Calculated properties

| compound | space group | case | theory | remark | result |
|---|---|---|---|---|---|
| non-crystalline In–Ga–Zn oxide with [In]:[Ga]:[Zn] = 1:4:1 | - | Ga atom (bonded to 4 O; 2.78 Å from the defect) at an O vacancy holding one H (charge -1; as H on metal; the missing O was bonded to 1 In, 2 Ga and 1 Zn; nearest metals Zn at 2.1 Å, In at 2.2 Å, Ga at 2.2 Å, Ga at 2.8 Å and Zn at 3.1 Å) | HSE06 on r²SCAN geometries | such values missed their lab check; a learned potential made the glass; it may ionize in a larger cell; metals trap two of the electrons, and in HSE06 such forms are almost never as stable as charge +1 | quadrupole coupling C_Q of ⁷¹Ga 18.5 MHz |
| gaseous MoF4(OH) | - | name: tetrafluoro(hydroxo)molybdenum | G0W0@ωB97X-D3(BJ)//ωB97X-D3(BJ) | not checked against measurements | binding energy of occupied level 7 (counted from the highest, with levels of like energy grouped) 14.9 eV; binding energy of occupied level 8 (counted from the highest, with levels of like energy grouped) 15.4 eV; binding energy of occupied level 9 (counted from the highest, with levels of like energy grouped) 15.8 eV; binding energy of occupied level 10 (counted from the highest, with levels of like energy grouped) 16.3 eV; binding energy of occupied level 11 (counted from the highest, with levels of like energy grouped) 16.8 eV; binding energy of occupied level 12 (counted from the highest, with levels of like energy grouped) 17.2 eV |
| ZrSiO4 | I41/amd | Se on O's site | r²SCAN with HSE06 band edges | a further charge may be stable | highest stable charge 6 e; lowest stable charge 0.00 e |
| interstitial oxygen in amorphous InGaZnO4 quenched at 270 K/ps | - | charge -2, as an oxide ion, with O bonded to Zn at 1.92 Å, Zn at 1.96 Å, Zn at 2.04 Å, In at 2.19 Å | DFT (r2SCAN) | a learned potential made the glass | highest harmonic wavenumber of the defect's atoms, with the host held 539 cm-1; Bader charge of that O -1.29 e |
| surface reaction SiBrCl2(a) → SiCl2(a) + Br(a) on the Si termination of HfSi(210) (unit cell axes b < c < a) | - | - | rev-vdW-DF2 | this method missed its lab check | activation barrier from the adsorbed reactant 0.05 eV |
| Al-P bond breaking by OH⁻(aq) in AlP modeled as an AlCl2(H2O)-PH2 cluster | - | 3 additional explicit water molecules, 1 M etchant, hydrolysis | ωB97M-V/SMD//B3LYP-D4 | this method missed its lab check; includes the metal's uptake of water; the metal may hold too few waters | Gibbs energy of the reactant complex relative to the separated reactants (25 °C) -77.6 kJ/mol; Gibbs energy of the transition state relative to the separated reactants (Al-P breaks and H transfer, 25 °C) -31.5 kJ/mol; Gibbs energy of the product complex relative to the separated reactants (25 °C) -157.3 kJ/mol |
| free-standing α-PbO2-type (Pbcn) TiO2(100) slab with 6 cation layers | - | indexed in a 4.5 × 5.5 × 4.9 Å basis, double-sided H2O adsorption, 3 per side per 27 Å² cell | r²SCAN+rVV10 | not checked against measurements | effective coordination number in cation layer 1 (counted from the surface, mean of both faces) 5.6; effective coordination number in cation layer 2 (counted from the surface, mean of both faces) 5.6; effective coordination number in cation layer 3 (counted from the surface, mean of both faces) 5.6 |
| reaction TaCp(CO)3* → Ta(CO)3* + (Cp)* on N-terminated ε-TaN(10-11) | - | - | rev-vdW-DF2 | - | Ta-C distance in the transition state (breaking bond) 3.01 Å; magnitude of the transition state's imaginary frequency (rigid slab) 47 cm-1; net Bader charge on the adsorbate in the transition state -1.70 e; zero-point correction to the forward barrier -0.04 eV |
| cristobalite-like germanium diselenide | I-42d, tetragonal | Mn_i, chemical potentials referenced to the elemental phases | rev-vdW-DF2 with HSE06 band edges | a lower state may be missing; not checked against measurements | formation energy with Fermi level in mid gap 0.31 eV; most stable charge with Fermi level in mid gap 1 e |
| pristine iridium (111) substrate | - | C atom (in C2H5Ga; bonded to 2 H, C and Ga) of reacted GaEt3 (split into C2H5Ga (on Ir) and 2 × C2H5 (on Ir)), adsorbed at a surface density of 0.98 × 10¹⁴ per cm² | r²SCAN on r²SCAN+rVV10 geometries | other products may be lower | Bader charge of C (ground state) -0.36 e; Bader charge of C (with the core hole, counting its charge) -1.16 e; adsorbate's gain of Bader electrons with the core hole (which overstates the charge transfer) 0.80 |
| bare RuAl(110) surface | - | ordered monolayer of the alcohol C10H5F17O (R-OH → RO* + ½ H2, R = 1H,1H,2H,2H-perfluorodecyl), areal density 3.19 nm⁻², 2-molecule supercell | rev-vdW-DF2 | this kind of calculation missed its lab check; r2SCAN+rVV10's magnetism here may be an artefact; such tilts were far too large | mean tilt of the tails from the surface normal 39 degrees |
| 2D NbOClBr of NbOI2 type with alternating Cl–Br bridge order and metal pairing across Cl | - | relaxed from a polar start | DFT-PBEsol | not checked against measurements | valence band maximum relative to the vacuum above -5.884 eV; conduction band minimum relative to the vacuum above -5.102 eV |
| AbC CaB-stacked SnSSe on SnS2, with SnSSe ordered Se-Sn-S from the bottom | - | atomic planes listed from the bottom, A/B/C for anions, layers strained to share one in-plane unit cell | HSE06-D3(BJ) on r²SCAN+rVV10 geometries | not checked against measurements; sensitive to the layer spacing, which this method didn't relax | energy relative to AbC AbC stacking 118.15 meV per unit cell |
| α-cristobalite SiO2(101) slab bearing 4.9 single silanols (≡Si-OH) per square nanometer of surface | - | band of the Si-O stretch of OH bonded to Si (the higher in wavenumber of 2 such; one mode per cell) at the reacting site after the step O-SiMe3* + ZrCp(NMe2)3 → O-Zr(C5H5)(NMe2)2* + SiMe3(NMe2) (earlier: SiMe3(NMe2) binds at O-H and loses NMe2 as HNMe2), cell area 1.6 nm² | rev-vdW-DF2 | the product may have lower forms | mean length of the stretching bonds 1.623 Å |
| pristine Ru(0001) slab | - | band of the bend of CH bonded to two C and Ru (mixed with the skeletal bend at CH bonded to two C and Ru; the 5th highest in wavenumber of 7 such; one mode per cell) at the reacting site after the step aniline → NHPh* + H* (aniline dissociates at a bond to H), cell area 1.0 nm² | rev-vdW-DF2 | not checked against measurements; the product may have lower forms | infrared intensity (per cell, field normal to the surface) 0.1 km/mol |
| alpha-gallium nitride | - | F_i–Ge_Ga pair, charge +1, spin 1/2, about C1 symmetry, nucleus: Ga with 4 N at 1.95 to 1.97 Å, 2.65 Å from the atom with the most spin | r²SCAN on HSE06 geometries | this charge is never the stable one; the isotropic part lacks core polarization; in a test radical the isotropic part was over 25% off the all-electron value | isotropic ⁶⁹Ga hyperfine coupling a -34.6 MHz; axial ⁶⁹Ga hyperfine coupling b (A∥ = a + 2b) 0.77 MHz |